We ran r²SCAN+rVV10 on the point defect Au_Pd (site 2 of 4) in Pd9Cu2Bi (P4/mmm) (1 in 18) (remark: doubtful: it includes the strain energy of another functional's geometry) and found that its substitution energy is -0.1 eV.
When P substituting for N (site 3 of 5) in Ga7AlN5As3 (P1) (1 in 10) is calculated with DFT-PBEsol (remark: doubtful: it relaxed to a cell whose proportions differ from the given one's by over 8%), the substitution energy is 0.2 eV.
We ran MS0 on the point defect Sn_Sb in Y8Sb3Te4S (R-3m) (1 in 6) (remark: doubtful: it includes the strain energy of another functional's geometry) and found that its substitution energy is 0.6 eV.
When the point defect Cu_Si in 1T-SiTe2 (1 in 9) is calculated with DFT-r2SCAN (remark: doubtful: it includes the strain energy of another functional's geometry), the substitution energy is 0.1 eV.
When the point defect Pt_Co (3-fold site) in Co2AgAl4 (R3m) (1 in 8) is calculated with DFT-PBEsol, the substitution energy is -1.4 eV.
When the point defect Al_Co in IrCoGa2 (P4/mmm) (1 in 8) is calculated with DFT-PBEsol, the substitution energy is 1.4 eV.
When the point defect Zn_Au in L12 AuCu3 (1 in 8) is calculated with DFT-PBEsol, the substitution energy is 0.0 eV.
We ran r²SCAN+SOC on the point defect P_S (site 3 of 3) in Ta2WS5Se (Cm) (1 in 20) (remark: doubtful: it includes the strain energy of another functional's geometry) and found that its substitution energy is 2.0 eV.